- intermediate in the aqueous oxidation of the Si-Ge bond of SiH2-Ge on an edge of a ten-atom cage cut from silicon and capped with H, as on a (100) face, with Si elsewhere (a cluster model of SiGe) by HO2⁻, 3 further explicit waters, etchant at 1 mol/L, multistep oxidation; at this point: adduct: ωB97M-V/SMD//B3LYP-D4 WBI(Si–Ge_leaving) 0.42, IAO charge on the central Si atom 0.69 e, IAO-derived partial atomic charge on the Ge being displaced -0.36 e, new-bond Si–O Wiberg index 0.51
- intermediate 1 in the scission of the Si-Ge bond of SiGe (cluster model SiF$_{3}$-Ge(SiH$_{3}$)$_{3}$) by the OH⁻ anion in an aqueous medium, 3 further explicit waters, etchant at 1 mol/L, associative path; at this point: adduct: ωB97M-V/SMD//B3LYP-D4 WBI(Si–Ge_leaving) 0.81, IAO charge on the central Si atom 1.73 e, IAO-derived partial atomic charge on the Ge being displaced -0.40 e, new-bond Si–O Wiberg index 0.71
- first transition state for hydrolysis of the Si-Ge bond of the SiGe cluster model Si(OH)$_{2}$F-GeH$_{3}$ in aqueous solution, 3 further explicit waters, in pure water, associative path; at this point: Si-O forms and 2 H transfers: ωB97M-V/SMD//B3LYP-D4 WBI(Si–Ge_leaving) 0.83, IAO charge on the central Si atom 1.62 e, IAO-derived partial atomic charge on the Ge being displaced 0.07 e, WBI(Si–O, forming) 0.51